Simulation summary

A15 GaNb3 (Pm-3n) by MS2 → density of states within about 0.4 eV of the Fermi level 1.238 states/eV per atom
WSiC2 (P3m1), W_Si^0 defect (site 1 of 2), supercell size: 32 atoms by revTPSS → density of states within about 0.4 eV of the Fermi level 0.340 states/eV per atom